Within PBEsol, Co₃Sc₂Ta (P4/mmm) is found to have an average volume per atom of 14.5 A^3/atom.